Computed values

crystal; symmetry; system; theory; remark; net moment [μB per atom]; measured
Y5Mn3Sb8; R-3m; -; HSE06; -; 0.76; -
Ni₂UB₂C; I4/mmm, #139; +2.25% uniaxial strain along [110]; LDA; -; 0.00; -
VRbBr₃; P6₃/mmc, #194; +1.5% uniaxial strain along [1-100]; PBEsol0; -; 0.60; -
PdMnCo₂; P4/nmm, #129; -; HSE06; -; 1.89; -
RuPrSi; P4/nmm, #129; -; r²SCAN-L; 4f moments left out; 0.00; -
CrAs₂Se₆; R3, #146; +0.8% biaxial strain in the (0001) plane; r²SCAN+rVV10; -; 0.22; -
PdF2-type NiF2; Pa-3; spins up-up-down-down; PBEsol+U; -; 0.00; -
SnPtMn; F4̄3m, #216; on the lattice of UPtSn; r²SCAN+SOC; -; 1.43; unstrained SnPtMn (F-43m): saturation moment per atom 1.17 μB (ground state)